With r²SCAN+D3(BJ), we obtain for Sn₇GeAs₈Se₈ [P2, No. 3] (under 4 GPa) (remark: without LO-TO splitting) a highest Γ-point phonon frequency of 299 cm^-1.
With PET-OMat-S+D3(BJ) (machine-learned potential), we obtain for ZnHg₃S₂Te₂ [Pmm2, No. 25] (ε_biax = -1.2% in the (001) plane) (remark: without LO-TO splitting) a highest Γ-point phonon frequency of 256 cm^-1.
Calculations on the titanium silver hydride Ti₂AgH₂ [I4/mmm, No. 139] (same cell size and shape as Ti₂FeH₂) with r²SCAN (remark: without LO-TO splitting) yield a highest Γ-point phonon frequency of 1504 cm^-1.
Calculations on the lutetium cobalt carbide LuCoC₂ [Amm2, No. 38] ([001], [010] shear strain component = +0.75%) with PBEsol (remark: doubtful: the differences between the cells may be largely numerical noise or rounding; without LO-TO splitting) yield a highest Γ-point phonon frequency of 1325 cm^-1.
With MACE-MPA-0 (machine-learned potential), we obtain for Ni3In [Pm-3m] (+1.2% uniaxial strain along [001]) (remark: without LO-TO splitting) a highest Γ-point phonon frequency of 230 cm^-1.
Calculations on the lithium indium telluride LiInTe₂ [P3̄m1, No. 164] (under 4 GPa) with LDA (remark: without LO-TO splitting) yield a highest Γ-point phonon frequency of 297 cm^-1.
Calculations on TaLaPO [P4/nmm, No. 129] with HSE03+SOC (remark: without LO-TO splitting) yield a highest Γ-point phonon frequency of 460 cm^-1.
With SevenNet-0 (machine-learned potential), we obtain for KSeO2Br [P21/m] (remark: without LO-TO splitting) a highest Γ-point phonon frequency of 828 cm^-1.
With PBEsol, we obtain for Li5AgCu4 [Cmmm] (-0.75% uniaxial strain along [100]) (remark: without LO-TO splitting) a highest Γ-point phonon frequency of 451 cm^-1.
Calculations on CuLa₂AsS₅ [Ima2, No. 46] with HSE06 (remark: without LO-TO splitting) yield a highest Γ-point phonon frequency of 396 cm^-1.
With PBEsol, we obtain for ordered YSb₀.₂P₀.₈ [Immm, No. 71] (remark: without LO-TO splitting) a highest Γ-point phonon frequency of 302 cm^-1.
Calculations on Ca3Ga2O6 [I4/mmm] with MACE-MPA-0 (machine-learned potential) (remark: without LO-TO splitting) yield a highest Γ-point phonon frequency of 666 cm^-1.
With PET-OMat-S (machine-learned potential), we obtain for Ta3Se [Pm-3n] (remark: without LO-TO splitting) a highest Γ-point phonon frequency of 240 cm^-1.
With PET-OMat-S (machine-learned potential), we obtain for the zinc germanide Zn₅Ge [C2/m, No. 12] (same cell size and shape as Pd₅Ge) (remark: without LO-TO splitting) a highest Γ-point phonon frequency of 185 cm^-1.
Calculations on Ir2CuSn [Fm-3m] with r²SCAN (remark: without LO-TO splitting) yield a highest Γ-point phonon frequency of 200 cm^-1.
With PBEsol, we obtain for ordered In₀.₂₅Al₀.₇₅P [P3m1, No. 156] (remark: without LO-TO splitting) a highest Γ-point phonon frequency of 451 cm^-1.